Calculated properties

compound & symmetry & system & functional & remark & net μ_spin per cell [μ_B] & max. atomic spin moment ms [μ_B] \\
\hline
tetragonal Cs2NaFeCl6 & I4/mmm & Se-on-Cl substitution, 1 in 18 & r2SCAN & - & 14 & 4.069 \\
beta-TeO3 & - & Pt-on-Te substitution, 1 in 8 & mTASK & - & 1.998 & 0.592 \\
YCuS2 & Pnma & As substituting for S (4-fold site), 1 in 16 & HSE06 & doubtful & 0.500 & 0.155 \\
triclinic LiCl2 & P-1 & neutral Cl vacancy (1-fold site), 24-atom cell & PBEsol & - & 1 & 0.502 \\